First-principles data

CuAsSe4 [I-4] was studied in PET-OMAD-S (machine-learned potential), where its energy relative to the C2/m phase equals 154.4 meV atom⁻¹.